dangling bond of Si3≡Si• type near the Si(001)/SiO2 interface, 0.7 Å into the Si from interface 2, total charge 0, reaction: Si-H → bare Si + H on a nearby anion / r2SCAN + harmonic transition-state theory (remark: one path at one site in one model; only H's modes are counted, with one too many at the saddle; no tunnelling; the same calculation in HSE06 missed its lab check) / factor by which the forward reaction is faster with hydrogen than with deuterium at 125 °C: 1.2 / factor by which the forward reaction is faster with hydrogen than with deuterium at 400 °C: 1.1